bixbyite In₂O₃ (#206), S_O, charge +1, spin 1/2, about C1 symmetry, nucleus: In with 5 O at 2.08 to 2.34 Å and 1 S at 2.36 Å, 2.36 Å from the atom with the most spin; HSE06 hybrid DFT (remark: this charge is never the stable one); ¹¹⁵In nuclear quadrupole coupling constant: -208 MHz; EFG asymmetry parameter η: 0.80; atomic spin population (Voronoi partitioning): -0.002 electrons; s contribution to the site's PAW-sphere spin magnetisation: -0.002 electrons; Np↑ − Np↓ in the atom's PAW sphere: -0.002 electrons; d-orbital spin population in the atom's PAW sphere: 0.002 electrons
ZnGaInO₄ (#10), Mn_Ga, Ga and Zn ordered in rows, charge +2, spin 1, about Cs symmetry, nucleus: In with 6 O at 2.13 to 2.28 Å, 3.61 Å from the atom with the most spin, mean of 2 alike; r²SCAN on HSE06 geometries (remark: the sign means little, as η is near 1); ¹¹⁵In nuclear quadrupole coupling constant: 153 MHz